Simulation summary

Formula, Theory, ΔEf [eV atom⁻¹]
CaCu5-type SrCu5, r2SCAN, -0.05